First-principles data

[a mean-field microkinetic model on rev-vdW-DF2 (worse than guessing on published processes)] thermal ALD of CoSi2 on Si-terminated CoSi2(111) using Co(acac)3 followed by Si2H6, doses: 10 Pa for 2 s then 100 Pa for 10 s, with 5 s purges, acac: acetylacetonate (remark: this model missed its lab check; growth from the precursor alone may be false; the model has no sink for the precursor's carbon, so any that stays limits growth; no growth of CoSi2, with solid C favoured; that may be false, as this functional puts deposition too far uphill): net areal density of Co atoms added per cycle at 200 °C = 0.00 atoms/nm², net areal density of Si atoms added per cycle at 200 °C = 0.00 atoms/nm²